zinc titanium fluoride (ZnTiF₆) (Fm3̄m, #225) by r²SCAN (remark: doubtful) -> directional harmonic mean hole mass ⟨1/mh*⟩⁻¹ 1.237 m₀
K2ZnH4 (I4/mmm) by LAK (remark: doubtful) -> directional harmonic mean hole mass ⟨1/mh*⟩⁻¹ 0.488 m₀
ordered In₀.₄Ga₀.₆As (Cm, #8) by r²SCAN -> directional harmonic mean hole mass ⟨1/mh*⟩⁻¹ 0.073 m₀
CdI2-type NiO₂, -1.6% uniaxial strain parallel to [11̄00] by r2SCAN+D3(BJ) (remark: doubtful: two programs disagree under rVV10) -> directional harmonic mean hole mass ⟨1/mh*⟩⁻¹ 3.350 m₀
aluminum titanium oxide (Al₂Ti₂O₇) (C2/c, #15), pressure: 3 GPa by PBEsol (remark: doubtful) -> directional harmonic mean hole mass ⟨1/mh*⟩⁻¹ 2.834 m₀
CsBe4As3 (P4/mmm) by PBEsol -> directional harmonic mean hole mass ⟨1/mh*⟩⁻¹ 0.245 m₀, arithmetic mean of the Voigt and Reuss shear moduli 36.64 GPa, VRH-averaged elastic modulus E 88.16 GPa, single-crystal elastic constant C11 132.7 GPa, single-crystal elastic constant C12 7.51 GPa
lanthanum titanium oxide (La₄Ti₃O₁₂) (R3̄, #148), under biaxial strain of -1% in the (112̄0) plane by PBEsol -> directional harmonic mean hole mass ⟨1/mh*⟩⁻¹ 1.183 m₀, elastic strain energy 2.491 meV/atom, average of the two in-plane principal stresses (tension taken as positive) -3.076 GPa
LiCd₂GaSe₃S (P1, #1) by r²SCAN -> directional harmonic mean hole mass ⟨1/mh*⟩⁻¹ 0.484 m₀, E_rel (reference: Cm ordering, 67% unlike pairs) 22.39 meV/atom
Cd₃Bi₂S₂Cl₈ (C2/m, #12) by rev-vdW-DF2+U -> directional harmonic mean hole mass ⟨1/mh*⟩⁻¹ 1.708 m₀
α-O (C2/m) by rVV10 (remark: doubtful) -> directional harmonic mean hole mass ⟨1/mh*⟩⁻¹ 4.604 m₀
C₃H₃N₇O₃ (P1̄, #2), under biaxial strain of +0.8% in the (100) plane by r2SCAN+D3(BJ) -> directional harmonic mean hole mass ⟨1/mh*⟩⁻¹ 4.090 m₀, elastic strain energy 0.111 meV/atom, average of the two in-plane principal stresses (tension taken as positive) 0.210 GPa
Sn₃SbO₄F₃ (R3, #146) by PBEsol -> directional harmonic mean hole mass ⟨1/mh*⟩⁻¹ 2.218 m₀
Al4SiO8 (C2/m), -1.2% biaxial strain in the (001) plane by r²SCAN -> directional harmonic mean hole mass ⟨1/mh*⟩⁻¹ 5.979 m₀, elastic strain energy 3.950 meV/atom, average of the two in-plane principal stresses (tension taken as positive) -5.173 GPa
Kr (P6₃/mmc, #194), pressure: 1 GPa by rVV10 -> directional harmonic mean hole mass ⟨1/mh*⟩⁻¹ 1.468 m₀
Ca₂TeF₂ (P3̄m1, #164), under biaxial strain of -1.5% in the (112̄0) plane by PBEsol (remark: doubtful) -> directional harmonic mean hole mass ⟨1/mh*⟩⁻¹ 0.575 m₀
CClN (Pmmn, #59) by HSE06+D3 (remark: doubtful) -> directional harmonic mean hole mass ⟨1/mh*⟩⁻¹ 4.488 m₀